crystal, functional, remark, longest Nb-C bond length within the adsorbate [Å], Nb-H bond length within the adsorbate [Å], C-H bond length within the adsorbate [Å], Nb-Cl bond length within the adsorbate [Å]
Nb(CH3)3Cl adsorbed on the Si-terminated NbSi2(10-12) surface, rev-vdW-DF2, "some starts fell apart, so it may be short-lived", 2.56, 2.16, 1.15, 2.74